DFT results

SnNiPt2 in P4/mmm, No. 123 by DFT-PBEsol => ΔHf -0.38 eV per atom
CBr2Se4 in Pna21, No. 33 by rMS-RPBEl (remark: doubtful: it includes the strain energy of another functional's geometry) => ΔHf 0.23 eV per atom
In2NiLu6 in P-62m, No. 189 by DFT (r2SCAN) => ΔHf -0.39 eV per atom
Bi2Tl2Ca in Cmcm, No. 63 by DFT (r2SCAN) (remark: doubtful: it relaxed to a cell whose proportions differ from the given one's by over 8%) => ΔHf -0.33 eV per atom
GeC (germanium carbide) in R3m, No. 160 by PET-MAD-S 1.6 (machine-learned potential) => ΔHf 0.35 eV per atom
AlAgMg2S4 in Aem2, No. 39 by SOGGA11 => ΔHf -0.97 eV per atom
AlSb (aluminum antimonide) in P63/mmc, No. 194 by PBEsol+D3(BJ) (remark: doubtful: it includes the strain energy of another functional's geometry) => ΔHf 0.02 eV per atom [experiment: AlSb (cubic, F-43m): formation enthalpy = -50.2 kJ/mol (298 K)]
C46H44N6O2 in P-1, No. 2 by HSE06+D3(BJ) (remark: doubtful: it includes the strain energy of another functional's geometry) => ΔHf -0.04 eV per atom
Al5Co4W in P4/mmm, No. 123 by PET-OMat-S (machine-learned potential) => ΔHf -0.46 eV per atom
Ag9Cu in P4/m by DFT (r2SCAN) => ΔHf 0.04 eV per atom
Se2I in C2/m, No. 12 by rev-vdW-DF2 => ΔHf -0.12 eV per atom
GaOs6Mn in P-6m2, No. 187 by DFT (r2SCAN) => ΔHf 0.24 eV per atom
IrCuCs2Cl6 in Fm-3m, No. 225 by hybrid DFT (HSE06) => ΔHf -1.21 eV per atom
SnNiCu4 in C2, No. 5 by DFT-PBEsol => ΔHf 0.00 eV per atom
AlCo5 in P-62m, No. 189 by PET-OMat-S (machine-learned potential) => ΔHf -0.13 eV per atom
LiGdS2 in R-3m, No. 166 by MACE-MPA-0 (machine-learned potential) => ΔHf -1.84 eV per atom
AgSbS in Pnma, No. 62 by LAK (remark: doubtful: it includes the strain energy of another functional's geometry) => ΔHf -0.23 eV per atom
Ni2RhMo in P4/mmm, No. 123 by r2SCAN+rVV10 => ΔHf -0.01 eV per atom
AlMgCsP2 in C2/m, No. 12 by DFT-PBEsol => ΔHf -0.60 eV per atom
NaLiCa2Cl6 in R3 by DFT-PBEsol => ΔHf -2.20 eV per atom
BiInAu3Ni in P3m1, No. 156 by hybrid DFT (HSE06) (remark: doubtful: it includes the strain energy of another functional's geometry) => ΔHf 0.06 eV per atom
AgPbSeBr in P4/nmm by r2SCAN+rVV10 => ΔHf -0.18 eV per atom
Cu3Ga2 in P-3m1 by RPA@r2SCAN => ΔHf -0.07 eV per atom
TiNbMo6 in P4/mmm by WC (remark: doubtful: it includes the strain energy of another functional's geometry) => ΔHf -0.11 eV per atom